Calculated properties

Mg2Cd3S2Se3 (R3m) by DFT-PBEsol → electron effective mass m* 0.13 mₑ
Co2PtNiAl2 (P4mm) by PET-OMat-S (machine-learned potential) → VRH shear modulus G 80.86 GPa, aggregate Young's modulus Y (VRH) 210.5 GPa, elastic tensor component C$_{11}$ 246.9 GPa, elastic tensor component C$_{12}$ 130.1 GPa, elastic tensor component C$_{13}$ 155.9 GPa, elastic tensor component C$_{33}$ 215.6 GPa
Ta3Cu2 (I4/mmm) by mBEEF → density of states within about 0.2 eV of the Fermi energy 0.550 states/eV per atom
Na$_3$H$_2$F (Immm, orthorhombic) by DFT-PBEsol → polycrystalline transverse sound velocity 3.497 km/s, Debye temperature (elastic) 485.9 K
RbCa$_3$ZnPAs$_2$ (Pmm2, orthorhombic) by PET-OMAD-S (machine-learned potential) (remark: without LO-TO splitting) → highest phonon wavenumber at q = 0 (without LO–TO splitting) 274 cm-1
TaNb$_2$C$_3$ (P-62c, hexagonal) by DFT-PBEsol → density of states within about 0.4 eV of the Fermi energy 0.601 states/eV per atom, VRH shear modulus G 88.39 GPa, aggregate Young's modulus Y (VRH) 239.0 GPa, maximum zone-centre vibrational frequency of the computational cell 795.2 cm-1, VRH Poisson's ratio 0.352, isotropic aggregate V$_P$ 6.428 km/s
La$_3$ZnIn$_2$ (P4/mmm, tetragonal) by DFT-r2SCAN → lattice constant a 3.846 Å, c-axis lattice parameter 11.94 Å, ρ 6.691 g/cc, mean nearest-neighbor separation 3.339 Å, avg. distance from Zn to its 8 NNs 3.245 Å
Hf$_3$NbCN$_3$ (Pmmm, orthorhombic) by DFT-r2SCAN → atomic volume 12 Å³/atom
In$_3$Ga$_2$Al$_2$As$_7$ (R3m, rhombohedral), fixed In$_3$Ga$_2$Al$_2$Sb$_7$ cell by DFT-PBEsol → lowest zone-center optical phonon frequency (negative if imaginary) 28.22 cm-1
SrIr$_2$In$_2$ (I4/mmm, tetragonal) by HSEsol → density of states within about 0.2 eV of the Fermi energy 0.350 states/eV per atom
K$_2$Mg$_3$GeP$_4$ (C222, orthorhombic) by DFT-PBEsol → theoretical VBM–CBM gap 0.8 eV
V$_3$W$_2$ (Fmmm, orthorhombic) by DFT-r2SCAN → lattice constant a 4.330 Å, unit cell dimension b 4.337 Å, c-axis lattice parameter 15.13 Å, ρ 12.17 g/cc, mean nearest-neighbor separation 2.636 Å, avg. distance from W to its 8 NNs 2.646 Å